DFT results

Mg5Zn3Ta4O18 [P3] by r2SCAN+rVV10 => heat of formation -2.83 eV atom⁻¹
LaSbSe [P4/nmm] by r2SCAN+rVV10 => heat of formation -1.78 eV atom⁻¹
iodine monochloride [P21/c] by rev-vdW-DF2 => heat of formation -0.24 eV atom⁻¹ [lab value: formation enthalpy = -8.44 kcal/mol (α, 298 K)]
lithium bifluoride [Pmn21] by HSE06 hybrid DFT => heat of formation -2.37 eV atom⁻¹ [lab value: LiHF2 (R-3m): formation enthalpy = -225.22 kcal/mol (298 K)]
LiBeSb [F-43m] by r2SCAN meta-GGA => heat of formation -0.34 eV atom⁻¹
InBi3 [Im-3m] by r2SCAN meta-GGA => heat of formation 0.05 eV atom⁻¹
Li2ThIn [Fm-3m] by r2SCAN meta-GGA => heat of formation -0.18 eV atom⁻¹
Y4BCF4 [P-3m1] by r2SCAN meta-GGA => heat of formation -2.56 eV atom⁻¹